disordered RuO2 layer on Ru(0001) with 3.8 OH per nm² (a model of ruthenium's native oxide) versus amorphous SiO2 with 4.1 OH per nm², initial uptake of tricarbonyl(1,3-cyclohexadiene)ruthenium with no inhibitor, precursor at 10 Pa
functional: transition-state theory on optB88-vdW//r2SCAN+rVV10 (no better than guessing on published processes)
remark: r2SCAN+rVV10 missed its lab check on sticking probabilities; first steps on ideal surfaces, not a film's selectivity; one patch of a glass that a learned potential made; the limits are for a further step that takes 1 s or no time; the slab has a lower form; this approach missed its lab check on selectivity; uptake on SiO2 may be too low
log₁₀ of uptake rate on oxidized Ru over SiO2 (lower limit, 150 °C): -2.4
log₁₀ of uptake rate on oxidized Ru over SiO2 (lower limit, 250 °C): -2.8
log₁₀ of uptake rate on oxidized Ru over SiO2 (lower limit, 350 °C): -2.4
upper bound of the log10 uptake-rate ratio of oxidised Ru to SiO2 at 150 °C: 10.0
upper bound of the log10 uptake-rate ratio of oxidised Ru to SiO2 at 250 °C: 10.6
upper bound of the log10 uptake-rate ratio of oxidised Ru to SiO2 at 350 °C: 8.9